DFT results

crystal, space group, case, theory, result
(111) Sc₂CrH₆ surface, "Fm3̄m, cubic", 15.0 Å film, LDA, computed minimum vertical band gap 0.708 eV
Sc₃Ru₂Pt, -, "(101) thin film, about 12 Å thick ({310} on the underlying cubic axes), with Rh for the outermost Ru", HSE06, computed band gap 0.00 eV
(112̄0) Rb₂NaIrBr₆ surface, "P3̄m1, trigonal", 11.0 Å film, PET-OMAD-S (machine-learned potential), surface formation energy 0.13 J m⁻²
Ba₃Pd₃GaSi₂Ge₆, "Fmm2, orthorhombic", -, r2SCAN, formation energy -0.57 eV atom⁻¹